Simulation summary

According to PBEsol, the (11-20) surface of Mg2HgZnTe4 (space group P3m1) (6.7 Å film) has a surface energy γ of 0.27 J m-2. At the PET-OMat-S (machine-learned potential) level, NaZr2AsTe2 (space group R-3m) shows a modulus of rigidity (Hill average) of 29.74 GPa, a Young's modulus (Voigt–Reuss–Hill average) of 75.45 GPa, a stiffness matrix element C11 of 99.88 GPa, a stiffness matrix element C12 of 37.70 GPa, a stiffness matrix element C13 of 32.43 GPa and a stiffness matrix element C33 of 86.40 GPa.